BaPd2P2 (I4/mmm)
functional: HSE06
theoretical band-gap energy: 0.00 eV

AlZnZr2 (P4/mmm)
functional: HSE06
theoretical band-gap energy: 0.00 eV

C2NbSi2W3 (P3m1)
functional: PET-OMat-S (machine-learned potential)
lowest optical phonon frequency at Γ (imaginary shown as negative): 70.79 cm-1

Hf5Ni3 (P4/mmm)
functional: HSEsol+SOC
theoretical band-gap energy: 0.00 eV

HfO4V (I41md)
functional: HSE06
highest spin moment of any atom: 0.852 μ_B

B3InP2Sb2 (P-4m2)
functional: PET-OMat-S (machine-learned potential)
mean atomic volume: 18.3 Å³/atom

Ag3ScSr2 (P4/mmm)
functional: HSEsol
mean atomic volume: 25.4 Å³/atom

As2B3Sb (P3m1), biaxial ε∥ = -1.5%, (10-10) plane
functional: PBEsol
mean atomic volume: 14.6 Å³/atom

Nb2Si2Ta (P4/mbm)
functional: PBEsol
B0: 212 GPa

Ga3AlPSb3 (Cm)
functional: PET-OMat-S (machine-learned potential)
ΘD (elastic): 279.0 K

Cd3Hg2MgS6 (P3m1), uniaxial ε_[11-20] = +1.6%, ε⊥ = 0
functional: r²SCAN
remark: without LO-TO splitting
highest optical phonon frequency at Γ: 358 cm-1

ordered W0.5Mo0.5S2 (P-6m2), uniaxial strain ε = -3% along [11-20]
functional: r²SCAN+D3(BJ)
strain energy Es: 12.86 meV atom⁻¹
uniaxial normal stress (compression negative): -7.785 GPa